At the RPBE+D4 level, Mn diffusion along the coherent interface of Cu(111) with two sheets of h-BN (periodic interface cell with 1:1 surface cells, 0° between the lattices, BN strain 0.7% × 0.7%) (remark: the same calculation in r2SCAN missed its lab check; an idealized interface; the saddle lies below the minimum in this method, so it's no true barrier) shows a migration barrier of the Mn interstitial or interstitialcy (along [-101]) of -0.04 eV and a migration barrier of the Mn interstitial or interstitialcy (along [1-21]) of -0.04 eV.